{"formula": "SiH3Cl(a) → SiH3(a) + Cl(a) on Si-terminated t-WSi2(112) predosed to a coverage of 18.5 W atoms/nm²", "case": "1.24 nm² surface supercell", "xc": "optB88-vdW//rev-vdW-DF2", "remark": "the same calculation in rev-vdW-DF2 missed its lab check on clean surfaces' barriers; an adsorbed state may be short-lived; the layer is metastable; no saddle, as the path falls straight to the products; a reactant or product has no intact minimum", "ΔE from the separately adsorbed products to the top of the proposed path [eV]": 1.59}
{"formula": "Ge", "sg": "Fd-3m", "case": "W on Ge's site at the 30° Shockley partial, Burgers vector 1/6⟨112⟩, line along ⟨110⟩, glide plane (111), core structure: glide set, with its core atoms paired along the line, one defect per 16.1 Å of line", "xc": "HSE06 on r²SCAN geometries", "remark": "the same calculation in r2SCAN missed its lab check in Si; an electronic state is unsure", "defect–dislocation binding energy for q = 0, positive for attraction [eV]": 0.28}
{"formula": "rock-salt MgO", "case": "vacancy-Ti pair (V(O)–Ti(Mg)), charge +1, spin 1/2, about C2v symmetry, nucleus: Mg with 5 O at 2.06 to 2.14 Å, 3.0 Å from the atom with the most spin, mean of 2 alike", "xc": "DD-PBE0 on HSE06 geometries", "²⁵Mg NQCC [MHz]": 1.52, "net unpaired spin inside the atomic Voronoi polyhedron [electrons]": -0.004}
{"formula": "hydroxylated monoclinic ZrO2(001), with 7.5 bridging OH per nm²", "case": "C atom (in C6H16HfN2; bonded to 2 H, N and C; one of 2 alike) of the adsorbed product of the step O-H* + O-Hf(NEtMe)3* → (O)2Hf(NEtMe)2* + HNEtMe (earlier: Hf(NEtMe)4 binds at O-H and loses NEtMe as HNEtMe), coverage 0.93 per nm²", "xc": "r²SCAN ΔSCF on r²SCAN+rVV10 geometries", "remark": "its lab check passed, but had no case like this; the product may have lower forms", "binding energy Eb of the carbon 1s level with respect to the vacuum level of the surface without adsorbates (calibrated to one measured line) [eV]": 290.33}
{"formula": "glassy In2O3", "case": "O atom (bonded to 4 In; 3.82 Å from the defect) at interstitial H (charge -1; as a hydroxyl; nearest metals In at 2.5 Å, In at 2.7 Å, In at 2.8 Å, In at 2.9 Å and In at 2.9 Å)", "xc": "DFT-r2SCAN", "remark": "such values missed their lab check; a learned potential made the glass; it may ionize in a larger cell; metals trap two of the electrons, and in HSE06 such forms are almost never as stable as charge +1; includes a lasting rearrangement of the glass", "¹⁷O NMR quadrupolar coupling parameter C_Q [MHz]": 1.26, "η (EFG)": 0.81}
{"formula": "Al3 Pd2", "sg": "P-3m1", "case": "free-standing 3.1 nm thick (0001) film, 30 atomic planes, Al termination top and bottom, bulk-truncated d12(Al–Pd) = 1.02 Å, 300 K, I ∥ [11-20]", "xc": "PBEsol + non-self-consistent spin-orbit coupling on rescaled r²SCAN geometries", "remark": "not checked against measurements", "ballistic conductance divided by width (Gb/W) [G₀/nm]": 21.8, "G_ballistic/A [×10¹⁵ S/m²]": 0.546, "specific ballistic conductance (G/A) divided by its bulk value": 0.983, "conductivity normalised by its bulk value at the same constant τ": 0.895}
{"formula": "Al4 As1 Sb3", "sg": "P-43m", "case": "Al-site Gd, alloy with ordered site occupancies", "xc": "r²SCAN+rVV10 with HSE06 band edges", "only stable charge state [e]": 0.00}
{"formula": "amorphous GaZnO_x (Ga/Zn = 1/2)", "case": "Zn atom (with a share of the trapped electrons; neighbours O at 1.94 and 1.94 Å; nearest metal Ga at 2.47 Å; 1.29 Å from the defect) at an O vacancy (charge 0; the missing O was bonded to 1 Ga and 2 Zn; nearest metals Zn at 1.3 Å, Ga at 1.6 Å, Zn at 2.2 Å, Zn at 3.4 Å and Ga at 3.4 Å)", "xc": "LAK on r²SCAN geometries", "remark": "such values missed their lab check; a learned potential made the glass", "C_Q(⁶⁷Zn) [MHz]": 42.5, "η (EFG)": 0.35}
{"formula": "cubic Y2O3", "sg": "Ia-3", "case": "N on O's site next to a vacancy of O, charge +2, spin 1/2, about C1 symmetry, nucleus: O with 4 Y at 2.24 to 2.34 Å, 2.89 Å from the atom with the most spin", "xc": "DFT-HSE06", "¹⁷O principal hyperfine coupling constant (smallest in magnitude) [MHz]": -0.85, "oxygen-17 hyperfine interaction tensor eigenvalue with the middle absolute value [MHz]": -0.91, "¹⁷O principal hyperfine coupling constant (largest in magnitude) [MHz]": -17.2, "core spin-polarisation contribution to A_iso(¹⁷O) [MHz]": 4.44}
{"formula": "wurtzite BeO", "case": "H interstitial, spin-polarized, total moment 0 μB at charge state +1 and 1 μB at charge state 0, not the lowest-energy structure but a metastable one at charge state 0", "xc": "DFT-HSE06", "remark": "one charge is never the lowest (negative U)", "offset ΔQ of the potential energy curve minima for charge states +1 and 0 [amu^½ Å]": 2.01, "maximum atomic displacement between charge states +1 and 0 [Å]": 0.40}
{"formula": "N at the coincidence interface of Rh(111) with N-terminated WC-type TaN(0001)", "case": "areal solute density 1/1.00 nm⁻², commensurate 16:13 surface cells, θ = 13.9°, ε(TaN) = 1.5%, 1.5%", "xc": "DFT-r2SCAN", "remark": "this method missed its lab check; an idealized interface, with no sites tried inside the TaN; the host has moments that may be an artifact; the fracture surfaces are metastable", "Rice-Wang change in work of separation per solute atom, solute on the TaN fracture surface (negative if embrittling) [eV]": -0.06, "change in interfacial work of separation ΔW_sep per area, solute on the TaN side after fracture [J m-2]": -0.01}
{"formula": "wurtzite ZnO", "sg": "P63mc", "case": "N on O's site next to interstitial H, net spin 1 μB at charge +3 and 0 μB at charge +2", "xc": "DFT-HSE06", "remark": "one charge is never the lowest (negative U); the pair isn't bound at some charges", "ε(3+/2+) − Ev [eV]": 0.30, "Ec − ε(3+/2+) [eV]": 2.24}
{"formula": "N diffusion along the coincidence interface of Ru(0001) with N-terminated WC-type TaN(0001)", "case": "matched at 16:13 surface cells, rotated by 13.9°, TaN strained by 2.2% and 2.2%", "xc": "DFT-PBEsol", "remark": "the same calculation in r2SCAN missed its lab check; an idealized interface; some host atoms leave their sites in the lowest form", "segregation energy referenced to the solute's lowest-energy site in bulk Ru (negative values favor segregation) [eV]": -0.58}
{"formula": "reaction Si2Cl6* → 2 SiCl3* on Ni-terminated δ-Ni2Si(100) (axes b < a < c) precovered with 13.4 Si per nm²", "case": "1.05 nm² surface supercell", "xc": "harmonic transition-state theory on optB88-vdW//rev-vdW-DF2", "remark": "the same calculation in rev-vdW-DF2 missed its lab check on clean surfaces' barriers; the surface itself rearranges; a lower path, on which other bonds change too, may exist; only an estimate, as no saddle converged", "log10 of the site-normalized backward rate constant in s⁻¹ at unit coverages, 300 °C": -7.6}
{"formula": "CH3CH2OH* → CH2CH2OH* + H* on Ru(0001) precovered with 0.6 cymene nm⁻²", "case": "1.59 nm² cell, cymene: p-cymene", "xc": "RPBE//rev-vdW-DF2", "remark": "the clean surface's cell may differ in width", "ΔΔE_TS (covered − clean, each vs. gas phase) [eV]": 0.13}
{"formula": "amorphous InGaO_x (In/Ga = 1/1)", "case": "O atom (bonded to 1 In and 2 Ga; 2.72 Å from the defect) at an O vacancy holding one H (charge -1; as H on metal; the missing O was bonded to 1 In and 2 Ga; nearest metals Ga at 1.6 Å, Ga at 1.6 Å, In at 2.3 Å, In at 3.4 Å and Ga at 3.6 Å)", "xc": "HSE06 on r²SCAN geometries", "remark": "such values missed their lab check; a learned potential made the glass; metals trap two of the electrons, and in HSE06 such forms are almost never as stable as charge +1", "¹⁷O NMR quadrupolar coupling parameter C_Q [MHz]": 6.38}
{"formula": "amorphous InGaO_x (In/Ga = 1/2)", "case": "O atom (neighbours Ga at 1.87 Å (which has 4 O), Ga at 1.88 Å (4 O), Ga at 1.91 Å (4 O)), quenched structure 5, no defects, broadening of 1 eV, energy axis shifted so the ZnO peak matches experiment", "xc": "r²SCAN with a full core hole", "remark": "not checked against measurements; a learned potential made the glass", "O K-edge XAS peak cross-section (1st of 2 peaks) [Mb]": 1.47, "O K-edge absorption cross section at the 2nd of 2 peaks [Mb]": 1.15}
{"formula": "isolated Re atom on substrate-free 1H-MoSe2 single layer with two side-by-side through-thickness Se divacancies", "xc": "r²SCAN+rVV10", "remark": "not checked against measurements; the saddle is unconfirmed; leaving the opening costs more", "penetration barrier through the sheet from the landing site [eV]": 0.75}
{"formula": "4H-SiC", "case": "vacancy-P pair (V(Si)–P(Si)), lowest-energy structure taken separately for each charge", "xc": "DD-r²SCAN", "remark": "not checked against measurements", "relaxation volume of the defect with charge -2, electron chemical potential at the VBM [Å³]": 1.6, "relaxation volume of the defect with charge -2, electron chemical potential at the CBM [Å³]": 0.7, "biaxial strain coefficient of the formation energy ((001) plane, tensile strain positive) in charge state -2, Fermi energy at the valence-band maximum [meV/%]": 35, "strain sensitivity of the defect formation energy under [100] uniaxial tensile stress, signed minimum over orientations (q = -2, Fermi level at VBM) [meV/%]": -10, "formation energy change per unit tensile strain under [100] uniaxial stress, highest value over orientations, q = -2, EF at the valence band maximum [meV/%]": 28}
{"formula": "elementary step Al(CH3CH(CH2)CH3)Cl* → CH3CH(CH2)CH3* + AlCl* on Ni2Al3(10-11) (Al termination)", "xc": "rev-vdW-DF2", "remark": "this method missed its lab check; the barrier may be too low, as DFT didn't follow the whole path", "forward activation barrier from the adsorbed reactant [eV]": 0.43}
{"formula": "the first transition state in the aqueous oxidation of the Si-P bond of SiH2(OH)-PH2 (a cluster model of phosphorus-doped silicon) by H2O2 with HCl", "case": "3 further explicit waters, etchant at 1 mol/L, its parts already together, multistep oxidation; at this point: Si-O forms and 2 H transfers", "xc": "B3LYP-D4/C-PCM", "r(Si–P_leaving) [Å]": 2.268, "modulus of the imaginary frequency ωi [cm⁻¹]": 512, "silicon–oxygen separation along the forming bond [Å]": 2.212, "attack angle relative to the bond to the leaving group [deg]": 90}
{"formula": "V_O–2H complex near the o-Hf0.5Zr0.5O2(100)/a-SiO2 interface", "case": "at a depth of 0.6 Å in amorphous SiO2 from interface 1", "xc": "DFT-HSE06", "remark": "one site in one model", "net spin magnetic moment in charge state +2 [μB]": 0.00}
{"formula": "zinc-blende GaAs", "sg": "F-43m", "case": "Re on Ga's site, in its lowest form at each charge", "xc": "DFT-HSE06", "hydrostatic strain-induced shift in formation energy for charge state q = 0 at ΔV/V = -1.5% [meV]": -8, "hydrostatic strain-induced shift in formation energy for charge state q = 0 at ΔV/V = +1.5% [meV]": 9, "change in defect formation energy at -2% biaxial strain in the (001) plane for charge state 0 [meV]": -16, "change in defect formation energy at +2% biaxial strain in the (001) plane for charge state 0 [meV]": 11, "strain-induced shift in formation energy for charge state q = 0, uniaxial stress along [110], ε = -1% [meV]": -4, "strain-induced shift in formation energy for charge state q = 0, uniaxial stress along [110], ε = +1% [meV]": 3}
{"formula": "amorphous In-Ga-Zn oxide (In:Ga:Zn = 2:1:3)", "case": "O atom (bonded to 1 Ga and 3 Zn at 1.94 to 2.24 Å), defect-free, quenched sample 5", "xc": "HSE06 on r²SCAN geometries", "remark": "such values missed their lab check; a learned potential made the glass", "¹⁷O NMR quadrupolar coupling parameter C_Q [MHz]": 2.76}